Calculated properties

LaAgNiZn (R3m), lattice fixed to that of LaRhNiZn
functional: r²SCAN
resistivity at 300 K: 24 μΩ cm

SnSi₆C (P-42m)
functional: HSE06
formation energy: 0.3 eV/atom

orthorhombic NiGe (Pnma), ε_biax = -3% in the (001) plane, all other strains zero
functional: MACE-MPA-0 (machine-learned potential)
energy relative to the unstrained cell: 26.09 meV/atom
mean in-plane stress, positive in tension: -11.06 GPa

RbICl (P-1)
functional: r²SCAN
static dielectric constant: 8

Ti₂Sn₂PtS₁₀ (P-3m1)
functional: r2SCAN+rVV10
electron effective mass: 1.01 m_e

Li₂CaOS (P4/mmm)
functional: PBEsol
lowest optical phonon at the zone centre (negative if imaginary): -75.16 cm⁻¹
mean electronic relative permittivity: 4.536
long-wavelength refractive index (mean over directions): 2.130
birefringence (extraordinary less ordinary index): -0.004

LiFe2IO6 (R3)
functional: r²SCAN
magnetic moment: 0.0 μB/atom

AgIn₂BiS₂ (I-4m2)
functional: PBEsol
formation energy: -0.2 eV/atom